Simulation summary

PBEsol on HSE06 bands+SOC predicts that tetragonal AlBAs2 in P-4m2 (uniaxial strain ∥ [100]: +1%) has a mean electron mobility transverse to the applied stress at 300 K of 143.6 cm²/(V s). PBEsol on HSE06 bands+SOC predicts that rhombohedral AlBP2 in R3m (uniaxial strain ∥ [0001]: -0.8%) has a mean electron mobility transverse to the applied stress at 300 K of 435.1 cm²/(V s).